Simulation summary

compound, symmetry, system, method, E_strained − E_unstrained [meV per atom], direction-averaged in-plane stress σ_ip (positive for tension) [GPa]
cristobalite-type BPO4, I-4, +1% biaxial strain in the (001) plane, DFT (LDA), 0.522, 0.815